Calculated properties

CdBi2O4 (space group C2/m) by HSE06 -> computed smallest direct gap 3.028 eV, hole mass (harmonic mean over directions) 0.910 m_e
SrAlGeH (space group P3m1) by HSE06@PBE -> computed smallest direct gap 1.756 eV
CS2 (space group P42/mnm), at 4 GPa by rSCAN -> computed smallest direct gap 2.594 eV
MgRh2S4 (space group Fd-3m) by r²SCAN -> computed smallest direct gap 1.247 eV